First-principles data

Calculations on NbTi3O8 in C2/m with MACE-MPA-0 (machine-learned potential) yield a ΔE$_{f}$ of -3.0 eV atom⁻¹.